First-principles data

compound	space group	system	method	result
ordered Sn0.5Ge0.5Se0.5Te0.5	Pmc2_1	biaxial ε∥ = -1%, (100) plane	rev-vdW-DF2	total energy per atom referenced to zero strain 0.886 meV/atom; average in-plane stress (tensile positive) -0.476 GPa
2H-SiC	P63mc	+1.5% biaxial strain in the (0001) plane, other dimensions held	non-SCC DFTB (tight binding)	total energy per atom referenced to zero strain 7.339 meV/atom; average in-plane stress (tensile positive) 6.919 GPa
ordered Sn0.4Si0.6	C2/m	+2.4% [001]/[010] shear strain	GFN1-xTB (tight binding)	total energy per atom referenced to zero strain 1.374 meV/atom; shear stress τ 0.738 GPa
ordered AlSe0.5S0.5	-	atomically thin sheet, isotropic in-plane strain of +0.75%	MACE-MPA-0 (machine-learned potential)	total energy per atom referenced to zero strain 1.030 meV/atom; mean normal membrane stress (tension positive) 0.730 N/m
Cr2TiS4	C2/m	+2% uniaxial strain along [001]	SevenNet-0 (machine-learned potential)	total energy per atom referenced to zero strain 2.050 meV/atom; uniaxial stress (+ tensile, − compressive) 1.930 GPa
h-boron nitride	P6_3/mmc	-0.8% [11-20] uniaxial strain	GFN1-xTB (tight binding)	total energy per atom referenced to zero strain 1.433 meV/atom; uniaxial stress (+ tensile, − compressive) -6.312 GPa
Sr5Sb3O12	P-1	-1.6% [010] uniaxial strain	MACE-MPA-0 (machine-learned potential)	total energy per atom referenced to zero strain 1.549 meV/atom; uniaxial stress (+ tensile, − compressive) -2.062 GPa
Mo2SSe2Te	P3m1	+0.8% biaxial strain in the (0001) plane	MACE-MPA-0+D3(BJ) (machine-learned potential)	total energy per atom referenced to zero strain 1.497 meV/atom; average in-plane stress (tensile positive) 1.419 GPa
Ga3AlSb4	P3m1	+1.5% shear strain between [1-100] and [11-20]	DFT (PBEsol)	total energy per atom referenced to zero strain 0.756 meV/atom; shear stress τ 0.461 GPa
ordered Mg0.5Zn0.5O	C2/m	biaxial ε∥ = +1.5%, (001) plane	PET-MAD-S 1.6 (machine-learned potential)	total energy per atom referenced to zero strain 4.039 meV/atom; average in-plane stress (tensile positive) 4.372 GPa
Sn2Ni3Mn3	Pm	-1.2% [100] uniaxial strain	MACE-MPA-0 (machine-learned potential)	total energy per atom referenced to zero strain 0.895 meV/atom; uniaxial stress (+ tensile, − compressive) -1.730 GPa
ordered Mg0.75Zn0.25O	P4/mmm	-1.5% [001] uniaxial strain	DFT-LDA	total energy per atom referenced to zero strain 2.014 meV/atom; uniaxial stress (+ tensile, − compressive) -4.262 GPa
Cd2TiSnO6	R3	-0.8% biaxial strain in the (0001) plane	DFT (r2SCAN)	total energy per atom referenced to zero strain 1.696 meV/atom; average in-plane stress (tensile positive) -2.571 GPa
ordered Hg0.5Zn0.5S0.5Se0.5	P3m1	biaxial ε∥ = -0.5%, (11-20) plane	vdW-DF-C09	total energy per atom referenced to zero strain 0.295 meV/atom; average in-plane stress (tensile positive) -0.379 GPa
TaLa2SbO8	Cm	biaxial ε∥ = +2%, (010) plane	DFT (PBEsol)	total energy per atom referenced to zero strain 7.243 meV/atom; average in-plane stress (tensile positive) 4.202 GPa
ordered ZnSe0.6Te0.4	Imm2	+1% [001] uniaxial strain	Stillinger-Weber (force field)	total energy per atom referenced to zero strain 0.499 meV/atom; uniaxial stress (+ tensile, − compressive) 0.649 GPa
Si5CGe4	R3m	+2% uniaxial deformation along [0001], cell otherwise fixed	MACE-MPA-0 (machine-learned potential)	total energy per atom referenced to zero strain 3.436 meV/atom; uniaxial stress (+ tensile, − compressive) 2.764 GPa
Zr2Ta3C5	R-3m	-3.6% biaxial strain in the (0001) plane, other dimensions held	MACE-MPA-0 (machine-learned potential)	total energy per atom referenced to zero strain 80.11 meV/atom; average in-plane stress (tensile positive) -32.35 GPa
ordered Cd0.875Hg0.125S	Cm	biaxial ε∥ = +1%, (010) plane	CHGNet 0.3.0+D3(BJ) (machine-learned potential)	total energy per atom referenced to zero strain 0.681 meV/atom; average in-plane stress (tensile positive) 0.400 GPa
Cu5Co9	P3m1	-2.4% biaxial strain in (0001), no Poisson relaxation	MEAM (force field)	total energy per atom referenced to zero strain 19.79 meV/atom; average in-plane stress (tensile positive) -12.39 GPa
ordered Hf0.5Zr0.5MoN2	P-6m2	biaxial ε∥ = -1%, (0001) plane	PET-OMat-S (machine-learned potential)	total energy per atom referenced to zero strain 3.924 meV/atom; average in-plane stress (tensile positive) -5.843 GPa
magnesium oxide	Fm-3m	biaxial ε∥ = +2.4%, (001) plane	DFT (PBEsol)	total energy per atom referenced to zero strain 9.480 meV/atom; average in-plane stress (tensile positive) 6.773 GPa
rhombohedral perovskite lanthanum gallate	-	biaxial ε∥ = -1.5%, (0001) plane	PET-OMAD-S (machine-learned potential)	total energy per atom referenced to zero strain 6.281 meV/atom; average in-plane stress (tensile positive) -5.553 GPa
2H-gallium antimonide	-	-0.5% [0001] uniaxial strain	DFT (PBE)	total energy per atom referenced to zero strain 0.270 meV/atom; uniaxial stress (+ tensile, − compressive) -0.482 GPa